tetragonal CeGdCu₂O₂Se₂ [P4mm, tetragonal] was studied in r2SCAN meta-GGA, where its mean Bader basin volume V_Bader of Ce equals 18.4 Å^3, its mean Bader basin volume V_Bader of Gd equals 15.7 Å^3, its mean Bader basin volume V_Bader of Cu equals 13.4 Å^3, its mean Bader basin volume V_Bader of O equals 12.5 Å^3 and its mean Bader basin volume V_Bader of Se equals 25.8 Å^3.